Simulation summary

compound, case, functional, remark, +1/0 CTL referenced to the 4H-SiC VBM [eV], 0/-1 CTL referenced to the 4H-SiC VBM [eV]
C on Si's site near the interface of nitrided SiO2 on the polar faces of 4H-SiC, "3.2 Å into the 4H-SiC from interface 1 (4H-SiC Si face (0001), SiO2 nitrided)", HISS, one site in one model; the same calculation in HSE06 missed its lab check, 0.85, 3.03